First-principles data

We ran r2SCAN on Sr2AuIn in No. 123 and found that its ħω_p (intraband, unscreened) is 4.60 eV, its smallest principal Drude plasma energy ħω_p is 3.86 eV, its position of the lowest plasmon resonance is 10.11 eV, its plasmonic FOM (−Re ε/Im ε) at 633 nm is 0.77, its absorptance averaged over the solar spectrum in the opaque limit is 34 % and its visible light transmission (VLT) through a 10 nm film is 48 %.

When Gd2CI in No. 194 is calculated with r2SCAN, the optical reflectivity R at 450 nm is 32 %, the optical reflectivity R at 550 nm is 24 %, the optical reflectivity R at 633 nm is 24 % and the optical reflectivity R at 650 nm is 24 %.

We ran r2SCAN+rVV10 on La2NiBi in Pnma and found that its La 5d electron count per atom (filled states) is 2.2, its La 5d-band center vs. EF (occupied states) is -1.99 eV, its La 4f electron count per atom (filled states) is 0.2, its La 4f-band center vs. EF (occupied states) is -1.58 eV, its Ni 3d electron count per atom (filled states) is 8.8 and its Ni 3d-band center vs. EF (occupied states) is -1.83 eV.

When calcium selenogallate in No. 70 is calculated with r2SCAN, the electron effective mass for density of states calculations is 1.0 m₀, the conduction-band effective DOS at 300 K is 2.5e+19 cm^-3, the energy difference between the first and second conduction bands is 0.17 eV, the hole effective mass is 0.85 m₀, the mh* (DOS) is 1.6 m₀ and the effective DOS Nv (T = 300 K) is 5.2e+19 cm^-3.

We ran r2SCAN+rVV10 on Gd4GeI6 in No. 15 and found that its total magnetic moment per atom is 0.00 μB/atom.

When NaCa2PuS4 in No. 10 is calculated with r2SCAN, the minimum Pu–S interatomic distance is 2.79 angstrom, the minimum Ca–S interatomic distance is 2.81 angstrom and the minimum Na–S interatomic distance is 2.83 angstrom.

When K3Li2IO6 in C2/m is calculated with r2SCAN, the E_hull is 22 meV per atom, the cohesive energy per atom is 3.49 eV atom⁻¹, the mass density is 3.18 g/cm3 and the formation energy per atom including spin-orbit coupling is -1.480 eV atom⁻¹.

When Tl3HgSe2 in C2/m is calculated with r2SCAN+rVV10, the E_f is -0.32 eV atom⁻¹.

We ran r2SCAN shifted to the HSE06 gap on Na2ZnInF8 in No. 10 and found that its calculated E_onset − Eg is 0.04 eV, its direct-transition absorption onset at α = 10 × 10⁴ cm⁻¹ is 2.08 eV, its coefficient of direct absorption for 589 nm light is 12 per μm and its theoretical maximum power conversion efficiency of a 0.5 μm thick solar cell from direct absorption is 23.3 %.

When Ni3Ir7 in No. 12 is calculated with r2SCAN, the mean atomic volume is 13.3 Å³/atom.

When Ni15O28 in No. 1 is calculated with r2SCAN+U, the E_VBM − E_VBM(opposite spin) is 0.47 eV and the spin splitting between the conduction band edges is 0.06 eV.

When BaMg2Zn6 in No. 71 is calculated with r2SCAN, the 5d-projected local density of states at the Fermi level per eV per barium atom is 1.22 and the 3d-projected local density of states at the Fermi level per eV per zinc atom is 0.006.

We ran r2SCAN on Ni3As2 in Ibam and found that its mean atomic volume is 13.2 Å³/atom.

We ran r2SCAN+rVV10 on RbLiCdSe2 in I-4m2 and found that its mean atomic volume is 26.4 Å³/atom.

When HfSe in I41md is calculated with r2SCAN, the optical reflectivity R at 450 nm is 43 %, the optical reflectivity R at 550 nm is 46 %, the optical reflectivity R at 633 nm is 46 % and the optical reflectivity R at 650 nm is 47 %.

When Hf2CrAl in No. 123 is calculated with r2SCAN, the L* (CIELAB colour) is 78, the a* coordinate in CIELAB color space is 1, the b* is -4 and the CIELAB chroma C* is 4.